First-principles data

According to r2SCAN with semicore states, a Zn atom (bonded to 4 O at 1.93 to 2.11 Å) in amorphous InGaZnO_x (In/Ga/Zn molar ratio 1/2/1) (quenched structure 7, no defects) (remark: such values missed their lab check; a learned potential made the glass) has an electric quadrupole interaction constant C_Q(⁶⁷Zn) of 21.8 MHz.

According to r2SCAN+rVV10, the reaction Ge-Se + NH3 → Ge-NH2 + H-Se of one molecule with one Ge-Se bond in a-GeSe2 (one representative site, d(Ge–Se) = 2.35 Å, ∠Ge–Se–Ge = 107°, attacked Ge bound to 4 Se, leaving Se to 2 Ge) (remark: this method missed its lab check on reaction energies; a learned potential made the glass) has a ΔE_rxn (vs. free molecule + empty glass, negative = favourable) of 0.76 eV.

At the r²SCAN level, an O atom (bonded to 3 Ga; 2.89 Å from the defect) at interstitial H (charge +1; as a hydroxyl; nearest metals Ga at 2.3 Å, Ga at 2.4 Å, Ga at 2.7 Å, Ga at 2.9 Å and Ga at 3.0 Å) in amorphous Ga-Zn oxide (Ga:Zn = 5:1) (remark: such values missed their lab check; a learned potential made the glass) shows a ¹⁷O NMR quadrupolar coupling parameter C_Q of 4.94 MHz and a quadrupolar asymmetry of 0.52.

At the r2SCAN-D4/SMD//B3LYP-D4 level, Ta–O bond cleavage in TaO(OH)2-OTaO(OH)2 (a cluster model of Ta2O5) by F⁻ in aqueous solution (no added explicit waters, c(etchant) = 1 mol dm⁻³, path starting with coordination of the new group to the metal) (remark: this method missed its lab check; the metal has fewer neighbors than in many solids, so may react far more easily than its film; the metal may hold too few waters; with so few waters the barrier may be far off; ωB97M-V's barriers on metals are below measured ones; forms with a further bridge, which can be much lower, were left out) shows an overall free-energy barrier ΔG‡ (25 °C, largest climb from the reactants or any earlier minimum) of 74.5 kJ mol⁻¹ and a log10 k (Eyring, per bond, k in s⁻¹, 25 °C, 1 M etchant) of -0.3.

According to HSE, interstitial O near the interface of a-SiO2 on a-InGaZnO4 (interface model 2) (amorphous InGaZnO4 side of interface 2, depth 4.0 Å, bound to 2 In and 1 Zn in the +2 charge state, 2 In and 1 Zn in the -2 state) (remark: one site in one model; the defect moves or rebonds away from this site; this method missed its lab check) has a +1/0 CTL referenced to the VBM of amorphous InGaZnO4 of 1.19 eV, a trap depth below the conduction band of amorphous InGaZnO4, +1/0 transition of 1.44 eV, a +1/0 CTL referenced to the VBM of amorphous SiO2 of 1.92 eV and a trap depth below the conduction band of amorphous SiO2, +1/0 transition of 5.55 eV.

According to harmonic transition-state theory on RPBE//rev-vdW-DF2, SiCl4* → SiCl3* + Cl* on the Ni-terminated (100) surface of δ-Ni2Si (b < a < c setting) with 2.9 PF3/nm² preadsorbed (slab area 1.05 × 10⁻¹⁴ cm² per cell) (remark: the layer rearranges into a higher form than its reference, and a lower one may exist; any barrier to entering the layer is left out; the saddle is mainly another motion than the bond's breaking) has a log10(reaction probability per collision from the gas) at 300 °C, site blocking by the layer ignored of -16.6.

According to HSE, Y_Hf-La_Hf in monoclinic HfO2 (charge -1, spin 1/2, about C1 symmetry, nucleus: Hf with 7 O at 2.03 to 2.30 Å, 4.0 Å from the atom with the most spin) (remark: this charge is never the stable one; the isotropic part lacks core polarization) has a smallest-magnitude principal value of the ¹⁷⁷Hf hyperfine tensor of 4.22 MHz, an intermediate-magnitude principal value of the ¹⁷⁷Hf hyperfine tensor of 4.29 MHz and a hafnium-177 hyperfine interaction tensor eigenvalue farthest from zero of 14.2 MHz.

At the HSE06 on r2SCAN geometries level, an In atom (bonded to 6 O; 3.96 Å from the defect) at an O vacancy (charge +2; the missing O was bonded to 1 In and 2 Ga; nearest metals Ga at 2.1 Å, In at 2.2 Å, Ga at 2.6 Å, Ga at 2.8 Å and In at 3.6 Å) in indium gallium oxide (amorphous, 2 In per 1 Ga) (remark: such values missed their lab check, which had only other elements; a learned potential made the glass; includes a lasting rearrangement of the glass) shows a C_Q (e²qQ/h) of ¹¹⁵In of -184 MHz.

At the PBEsol on r2SCAN geometries level, solute La atoms in NbN (P-6m2) (chemical-potential range limited by precipitation of the pure elements or by vacancies forming spontaneously, without other compounds as competing phases) (remark: the same calculation in r2SCAN missed its lab check) shows an equilibrium activation energy for diffusion by the Nb vacancy mechanism, relative to its most stable site (Nb-rich limit) of 5.71 eV and an equilibrium activation energy for diffusion by the Nb vacancy mechanism, relative to its most stable site (N-rich limit) of 3.05 eV.

According to GGA-PBEsol, the band of the Si-O stretch of OH bonded to Si (mixed with the motion of the slab's own bonds; bend of OH bonded to Si; 2 modes per cell) at the reacting site before the step O-SiMe3* + GaMe3 → O-GaMe2* + SiMe4 (earlier: SiMe3(NMe2) binds at O-H and loses NMe2 as HNMe2) on α-cristobalite SiO2(101) with 4.9 single silanols per nm² (1.6 nm² cell) (remark: such values missed their lab check in r2SCAN+rVV10) has a harmonic freq. (intensity-weighted avg.) of 954 cm⁻¹.

According to r2SCAN+rVV10, wurtzite GaN with Ca on 8.33% of the cation sites and Sn on 8.33% of the cation sites (stress-free, one quasi-random Ga40Ca4Sn4N48 cell, uniform polarization reversal through the layered hexagonal structure) (remark: this method missed its lab check; real films switch at far lower fields) has an intrinsic switching field from the maximum slope of the energy path, forward of 35.9 MV/cm and a backward-switching intrinsic Ec, from the steepest gradient of the energy–polarization path of 33.9 MV/cm.

At the r2SCAN on HSE06 geometries level, N_O-Ag_Zn in ZnO (charge +2, spin 1, about Cs symmetry, nucleus: O with 4 Zn at 1.91 to 2.06 Å, 4.68 Å from the atom with the most spin) shows an atomic spin population (Voronoi partitioning) of -0.009 electrons.